monoclinic zirconium dioxide, complex formed by O-site N and Zr-site Ga by r²SCAN -> lowest calculated energy vs. the NN pair (charge -2, separation 4.63 Å) 0.02 eV, lowest calculated energy vs. the NN pair (charge -2, separation 4.94 Å) 0.05 eV
4H-silicon carbide, complex formed by Si-site P and Si-site Be by r²SCAN -> lowest calculated energy vs. the NN pair (charge -1, separation 4.36 Å) 0.29 eV
ZB gallium arsenide, complex formed by Ga-site In and As-site C by r²SCAN -> lowest calculated energy vs. the NN pair (charge -1, separation 4.7 Å) 0.14 eV